{"compound": "intermetallic CaLaPdGa", "space_group": "F-43m, No. 216", "method": "DFT (r2SCAN)", "real part of the dielectric function at 633 nm": 3.6, "imaginary permittivity ε″ at 633 nm": 13}
{"compound": "zirconium copper sulfide Zr3CuS", "space_group": "Cmcm, No. 63", "method": "DFT (r2SCAN)", "real part of the dielectric function at 633 nm": -0.55, "imaginary permittivity ε″ at 633 nm": 19}
{"compound": "intermetallic LaPtAuIn2", "space_group": "P4/nmm, No. 129", "method": "DFT (r2SCAN)", "real part of the dielectric function at 633 nm": -5.7, "imaginary permittivity ε″ at 633 nm": 14}
{"compound": "intermetallic TiNi12Sn3", "space_group": "P4/mmm, No. 123", "method": "DFT (r2SCAN)", "real part of the dielectric function at 633 nm": -12, "imaginary permittivity ε″ at 633 nm": 25}
{"compound": "SrNi3Ga2", "space_group": "P6/mmm", "method": "DFT (r2SCAN)", "real part of the dielectric function at 633 nm": -9.3, "imaginary permittivity ε″ at 633 nm": 9.6}
{"compound": "Sc2Hf2Rh3", "space_group": "R-3m", "method": "DFT (r2SCAN)", "real part of the dielectric function at 633 nm": 2.4, "imaginary permittivity ε″ at 633 nm": 18}
{"compound": "intermetallic LaPdSn3", "space_group": "Pmn21, No. 31", "method": "DFT (r2SCAN)", "real part of the dielectric function at 633 nm": -0.78, "imaginary permittivity ε″ at 633 nm": 30}
{"compound": "Y4CO3", "space_group": "P2/c, No. 13", "method": "DFT (r2SCAN)", "real part of the dielectric function at 633 nm": -3.6, "imaginary permittivity ε″ at 633 nm": 1.1}
{"compound": "strontium palladium silicide Sr2Pd4Si3", "space_group": "Cmce, No. 64", "method": "DFT (r2SCAN)", "real part of the dielectric function at 633 nm": -7.1, "imaginary permittivity ε″ at 633 nm": 16}
{"compound": "Pr5Ge3C", "space_group": "P63/mcm, No. 193", "method": "DFT (r2SCAN)", "real part of the dielectric function at 633 nm": 6.3, "imaginary permittivity ε″ at 633 nm": 15}
{"compound": "intermetallic Sc3Ni2Ru", "space_group": "P4/mmm, No. 123", "method": "DFT (r2SCAN)", "real part of the dielectric function at 633 nm": -1.9, "imaginary permittivity ε″ at 633 nm": 11}
{"compound": "Ca5MgZn2", "space_group": "I4/mcm", "method": "DFT (r2SCAN)", "real part of the dielectric function at 633 nm": -12, "imaginary permittivity ε″ at 633 nm": 5.7}
{"compound": "Y6Ag5Au", "space_group": "Cmmm", "method": "DFT (r2SCAN)", "real part of the dielectric function at 633 nm": -3.8, "imaginary permittivity ε″ at 633 nm": 6.1}
{"compound": "intermetallic HfZrAuZn", "space_group": "Amm2, No. 38", "method": "DFT (r2SCAN)", "real part of the dielectric function at 633 nm": -2.9, "imaginary permittivity ε″ at 633 nm": 15}
{"compound": "intermetallic TiCu4Zn3", "space_group": "P4/mmm, No. 123", "method": "DFT (r2SCAN)", "real part of the dielectric function at 633 nm": 2.0, "imaginary permittivity ε″ at 633 nm": 18}
{"compound": "lanthanum rhodium germanide LaRhGe2", "space_group": "Immm, No. 71", "method": "DFT (r2SCAN)", "real part of the dielectric function at 633 nm": 6.2, "imaginary permittivity ε″ at 633 nm": 16}
{"compound": "intermetallic MnRh5Ir2", "space_group": "I4/mmm, No. 139", "method": "DFT (r2SCAN)", "real part of the dielectric function at 633 nm": -24, "imaginary permittivity ε″ at 633 nm": 38}
{"compound": "yttrium palladium antimonide Y3Pd12Sb", "space_group": "P4/mmm, No. 123", "method": "DFT (r2SCAN)", "real part of the dielectric function at 633 nm": 7.2, "imaginary permittivity ε″ at 633 nm": 18}
{"compound": "iridium disulfide", "space_group": "P-1, No. 2", "method": "r²SCAN+rVV10", "real part of the dielectric function at 633 nm": 19, "imaginary permittivity ε″ at 633 nm": 12}
{"compound": "PtAuSn2", "space_group": "Pmmn", "method": "DFT (r2SCAN)", "real part of the dielectric function at 633 nm": -5.5, "imaginary permittivity ε″ at 633 nm": 23}
{"compound": "lithium zirconium phosphide LiZrP", "space_group": "I4/mmm, No. 139", "method": "DFT (r2SCAN)", "real part of the dielectric function at 633 nm": 0.10, "imaginary permittivity ε″ at 633 nm": 13}
{"compound": "V4AlC2", "space_group": "Cmcm", "method": "DFT (r2SCAN)", "real part of the dielectric function at 633 nm": 6.2, "imaginary permittivity ε″ at 633 nm": 22}
{"compound": "intermetallic PtCu9Au2", "space_group": "P4/mmm, No. 123", "method": "DFT (r2SCAN)", "real part of the dielectric function at 633 nm": -12, "imaginary permittivity ε″ at 633 nm": 13}
{"compound": "gold antimonide AuSb3", "space_group": "R-3m, No. 166", "method": "r²SCAN+rVV10", "real part of the dielectric function at 633 nm": -40, "imaginary permittivity ε″ at 633 nm": 19}
{"compound": "SrLa3Al8", "space_group": "R3m", "method": "DFT (r2SCAN)", "real part of the dielectric function at 633 nm": -4.1, "imaginary permittivity ε″ at 633 nm": 24}
{"compound": "intermetallic CuGa", "space_group": "Pnma, No. 62", "method": "DFT (r2SCAN)", "real part of the dielectric function at 633 nm": -8.8, "imaginary permittivity ε″ at 633 nm": 39}
{"compound": "gold tin antimonide AuSn4Sb2", "space_group": "C2/m, No. 12", "method": "r²SCAN+rVV10", "real part of the dielectric function at 633 nm": -6.8, "imaginary permittivity ε″ at 633 nm": 25}
{"compound": "Sc4CS2", "space_group": "Cmmm, No. 65", "method": "DFT (r2SCAN)", "real part of the dielectric function at 633 nm": 2.0, "imaginary permittivity ε″ at 633 nm": 7.2}
{"compound": "calcium silver germanide Ca3AgGe3", "space_group": "C2/m, No. 12", "method": "DFT (r2SCAN)", "real part of the dielectric function at 633 nm": 13, "imaginary permittivity ε″ at 633 nm": 13}
{"compound": "intermetallic Ag12ZnAl6", "space_group": "R-3, No. 148", "method": "DFT (r2SCAN)", "real part of the dielectric function at 633 nm": -18, "imaginary permittivity ε″ at 633 nm": 18}
{"compound": "LaPt2Sb2", "space_group": "P21/m", "method": "DFT (r2SCAN)", "real part of the dielectric function at 633 nm": 3.3, "imaginary permittivity ε″ at 633 nm": 18}
{"compound": "intermetallic Sm2Zn17", "space_group": "R-3m, No. 166", "method": "DFT (r2SCAN)", "real part of the dielectric function at 633 nm": 1.8, "imaginary permittivity ε″ at 633 nm": 29}